compound; space group; case; functional; result; expt.
HfCl₄; No. 13; ε_biax = -2% in the (001) plane; DFT (LDA); CBM effective mass 2.37 m₀; -
ZrAu₂Al; No. 194; ε_biax = -0.8% in the (0001) plane; DFT-PBEsol; mean atomic volume 18 Å3/atom; -
HfRuRhIn; No. 215; ε_biax = +1.5% in the (111) plane; PET-OMAD-S (machine-learned potential); "energy relative to the unstrained structure 7.718 meV per atom; direction-averaged in-plane stress σ_ip (positive for tension) 4.965 GPa"; -
PdSn₄; No. 68; under uniaxial strain of +2% in the [100] direction; PET-MAD-S 1.6 (machine-learned potential); "energy relative to the unstrained structure 1.680 meV per atom; stress along the uniaxial loading direction (positive for tension) 1.119 GPa"; -
ZnSe; No. 194; -; hybrid DFT (HSE06); calculated direct gap E_g,dir 1.055 eV; ZnSe (F-43m): band gap = 2.58 eV (298 K)
Mg₃Pd₄In₂; No. 164; -; DFT (r2SCAN); mean atomic volume 17 Å3/atom; -
Ag7Cu; C2/m; -; DFT (LDA); density of electronic states g(E) within roughly 0.2 eV on either side of the Fermi level 0.252 states/eV per atom; -
HgZn₆Se₇; No. 160; -; DFT-PBEsol; θ_D^el 244.6 K; -
C₄N₅O₃; No. 2; at 4.5 gigapascals; optB88-vdW; calculated E_gap 0.0 eV; -
WPt₄S₇Se₃; No. 156; -; rev-vdW-DF2; mean atomic volume 19 Å3/atom; -
CoNi₂Se₄; No. 12; -; DFT (r2SCAN); mean atomic volume 16 Å3/atom; -
BaScAgSe3; P21/m; +1.6% biaxial strain in the (001) plane; hybrid DFT (HSE06); calculated E_gap 1.6 eV; -
WPtNi2Al4; R3m; +0.75% uniaxial strain along [11-20]; DFT-PBEsol; "density of electronic states g(E) within roughly 0.2 eV on either side of the Fermi level 0.553 states/eV per atom; energy relative to the unstrained structure 0.355 meV per atom; stress along the uniaxial loading direction (positive for tension) 1.166 GPa"; -
BAl₂N₂As; No. 156; -; DFT-PBEsol; "C13 69.28 GPa; C33 339.0 GPa; C44 80.50 GPa; Poisson's ratio ν_H in the Hill approximation 0.234; speed of sound (longitudinal, polycrystalline) 8.864 km/s; transverse elastic wave velocity in the polycrystal 5.222 km/s"; -
Nb₄RhCu; No. 65; -; r2SCAN-L; density of electronic states g(E) within roughly 0.2 eV on either side of the Fermi level 1.089 states/eV per atom; -
C₆Br₆; No. 14; ε_biax = -1.5% in the (100) plane; r2SCAN+D3(BJ); mean atomic volume 21 Å3/atom; -